Calculated properties

Crystal	Symmetry	System	Functional	Isomer shift of ¹¹⁹Sn [mm/s]
Li3Sn4Se8	R-3m	element: Sn	r2SCAN+rVV10, calibrated	2.45
Ni3Sn	P63/mmc	element: Sn	r2SCAN, calibrated	1.30
BaCu₂SnSe₄	Ama2, orthorhombic	-	r2SCAN+rVV10, calibrated	1.80